First-principles data

Within r2SCAN meta-GGA, Co segregated at the Σ7 (21-30)[0001] symmetric tilt grain boundary in hcp Ru (one solute atom per 0.61 nm²) (remark: not checked against measurements; the host has moments that may be an artifact) is found to have a surface binding energy of the solute relative to a substitutional site in bulk Ru, negative for binding, at the most stable site on either fracture surface of -0.98 eV.